{"compound": "B₂Cl₃I₃", "space_group": "Pm, #6", "method": "MGGAC", "calculated VBM–CBM gap [eV]": 3.97}
{"compound": "Al₃In₃P₂Sb₄", "space_group": "P3m1, #156", "system": "at a pressure of 6 GPa", "method": "HSE06 hybrid DFT", "calculated VBM–CBM gap [eV]": 0.36}